orthorhombic ClScSe (space group Pmmn, #59), atomically thin sheet, 1L by rVV10 (remark: doubtful: two programs disagree under rVV10) => conduction-band effective mass 3.54 m₀
monoclinic C3Cd2HgN6 (space group C2/m, #12) by SCAN+rVV10 => conduction-band effective mass 0.84 m₀
rhombohedral KRbS3Sn2 (space group R-3m, #166) by HSE06 hybrid DFT => conduction-band effective mass 0.27 m₀
MgI2 (space group P3m1), sheet, 4 layers by r²SCAN+D3(BJ) => conduction-band effective mass 0.40 m₀
ZrSe2 (space group P63mc), sheet, 2 layers by DFT-LDA => conduction-band effective mass 0.36 m₀
CdBr2 (space group R-3m), sheet, 3 layers by MVS => conduction-band effective mass 0.34 m₀
SrScCuSeTe2 (space group Cmcm) by r²SCAN-L => conduction-band effective mass 0.58 m₀
hexagonal dipotassium disulfide (KS) (space group P-62m, #189) by TPSS => conduction-band effective mass 0.52 m₀
rhombohedral O12Se3W (space group R-3, #148) by DFT (PBEsol) => conduction-band effective mass 0.49 m₀
monoclinic BaCaO3Pd (space group C2/c, #15) by revTPSS (remark: doubtful: the gap is so narrow that the bands may be inverted) => conduction-band effective mass 0.44 m₀
triclinic Al2As2KORb (space group P-1, #2) by mBEEF => conduction-band effective mass 0.35 m₀
AlGa3S4F4 (space group P3m1) by r²SCAN+D3(BJ) => conduction-band effective mass 0.30 m₀
ScPS4 (space group P-1), sheet, 1 layer by HSE06+D3 => conduction-band effective mass 1.03 m₀
trigonal InSSbSe2 (space group P3m1, #156) by HSEsol => conduction-band effective mass 0.16 m₀
monoclinic Cd2MgS3TeZn (space group Cm, #8) by DFT (PBEsol) => conduction-band effective mass 0.15 m₀
hexagonal CaCdHP (space group P6_3mc, #186) by r²SCAN+D3(BJ)-ATM => conduction-band effective mass 0.47 m₀